First-principles data

the reaction I2* → 2 I* on Si-terminated NbSi2(10-12); rev-vdW-DF2 (remark: the saddle is mainly another motion than the bond's breaking); I-I distance in the transition state (breaking bond): 3.03 Å; magnitude of the transition state's imaginary frequency (rigid slab): 13 cm-1; net Bader charge on the adsorbate in the transition state: -0.41 e; zero-point correction to the forward barrier: 0.00 eV